First-principles data

Q: What does rev-vdW-DF2//r²SCAN+rVV10 give for the reaction O-H* + AlH3(NEtMe2) → O-AlH2(NEtMe2)* + H2 (first ligand exchange) on hydroxylated (0001) surface of α-Al2O3 with a bridging OH density of 15.3 nm⁻² (1.37 nm² surface cell) (remark: r2SCAN+rVV10 missed its lab check on barriers)?
A: The activation energy with respect to the adsorbed reactant is 0.64 eV, the transition-state energy relative to the separated reactants is -0.40 eV and the activation energy of the reverse reaction starting from the adsorbed products is 0.91 eV.

Task: estimate the r²SCAN+rVV10 result for the reaction SiMe2(C2H4CF3)(NMe2) → SiMe2(C2H4CF3)* + NMe2* (SiMe2(C2H4CF3)(NMe2) = (dimethylamino)dimethyl(3,3,3-trifluoropropyl)silane) on pristine Cu(111) (0.88 nm² supercell) (remark: this method missed its lab check on barriers; crowded by its periodic images).
Answer: energy barrier with respect to the adsorbed state 1.80 eV and transition-state energy relative to the separated reactants 0.67 eV